Ti₄VSi₃ in I4/mcm, no. 140 | DFT-r2SCAN | orbital-resolved DOS at E_F for Ti 3d (eV⁻¹ per Ti atom) 0.85 | orbital-resolved DOS at E_F for V 3d (eV⁻¹ per V atom) 1.19 | orbital-resolved DOS at E_F for Si 3p (eV⁻¹ per Si atom) 0.095
ordered Sr₀.₅Ca₁.₅Pd in C2/m, no. 12 | r2SCAN+rVV10 | volume-normalized absorption cross section of a small nanosphere in water (400–700 nm) 45 μm²/μm³ | volume-normalized absorption cross section of a small nanosphere in water (700–1350 nm) 7.4 μm²/μm³
K2NiI2Br2 in Fmmm | r2SCAN+U+rVV10 shifted to the HSE06 gap | a-axis refractive index at 589 nm 1.76 | n_b(589 nm) 2.16 | index of refraction along c at a wavelength of 589 nm 1.97
RbSb(SO4)F2 in Pna21 | DFT-r2SCAN | stiffness matrix element C44 15.3 GPa | stiffness matrix element C55 8.9 GPa | stiffness matrix element C66 7.6 GPa